## CaBi2O4 in C2/m, (010) surface, 8.8 Å film
vdW-DF-C09 results
ionization potential: 4.71 eV

## In2SnO5 in Cmcm, (001) surface, 15.7 Å film
LDA results
ionization potential: 6.77 eV

## Hf3TiS8 in R-3m, sheet, 1-layer
rVV10 results
ionization potential: 6.41 eV

## Sn3S2Se4, sheet
WC results
ionization potential: 6.09 eV